Computed values

At the LDA level, NbSiC2 (Pm) shows an average distance from the Nb site to its 4 nearest neighbors of 2.068 Å.